formula	symmetry	system	experimental value	functional	remark	result
Ba3ZrTi2O9	P4mm	-	-	MACE-MPA-0 (machine-learned potential)	-	volume 14.0 Å³ per atom
tetragonal calcium manganese selenide CaMnSe₂	I4₁/amd	-	-	DFT-LDA	-	volume 21.4 Å³ per atom
orthorhombic strontium zirconium tin oxide Sr₂ZrSnO₆	Amm2	-	-	DFT (r2SCAN)	doubtful	volume 13.8 Å³ per atom
tetragonal lanthanum iron aluminum oxide La₂FeAlO₆	P4/mmm	-	-	MACE-MPA-0 (machine-learned potential)	-	shear modulus (Hill average) 103.1 GPa; Young's modulus (Hill average) 259.4 GPa; elastic constant C11 307.1 GPa; elastic constant C12 111.7 GPa; elastic constant C13 116.7 GPa; elastic constant C33 300.2 GPa
tetragonal indium niobate (InNbO₄)	P4̄m2	-	-	GW (G0W0@PBE)	-	calculated band gap 3.04 eV
cubic silicon nitride (Si₃N₄)	Fd3̄m	in the unit cell of Ge₃N₄	unstrained Si3N4 (P63/m): Young's modulus 320 GPa (ceramic, 298 K, hot-pressed, density 3.12 g/cm3); unstrained Si3N4 (phase not stated): shear modulus 126 GPa	DFT (PBEsol)	-	shear modulus (Hill average) 161.2 GPa; Young's modulus (Hill average) 338.7 GPa; elastic constant C11 255.3 GPa; elastic constant C12 60.61 GPa; elastic constant C44 226.1 GPa
monoclinic titanium tantalum vanadium carbide Ti₂TaVC₄	C2/m	biaxially strained by -4.5% in the (001) plane	-	LAK	-	density of states within about 0.2 eV of the Fermi level 0.328 states/eV per atom
orthorhombic hafnium titanium oxide HfTi₃O₈	Cmmm	biaxially strained by +1.5% in the (100) plane	-	GLLB-SC	doubtful	mean electron mass 1.42 electron masses
tetragonal copper gallium aluminum selenide Cu₂GaAlSe₄	I4̄	-	-	PET-OMat-S (machine-learned potential)	-	volume 22.4 Å³ per atom
trigonal cobalt manganese telluride CoMnTe₂	P3̄m1	-	-	DFT (PBEsol)	doubtful	energy of formation -0.07 eV per atom
orthorhombic SnGe₂SiO₈	Imm2	-	-	mBJ	-	hole mass (harmonic mean over directions) 1.652 m_e
rhombohedral molybdenum tin sulfide MoSn₃S₈	R3̄m	biaxially strained by -1.2% in the (112̄0) plane	-	DFT (PBE)	-	net moment 0.16 μB per atom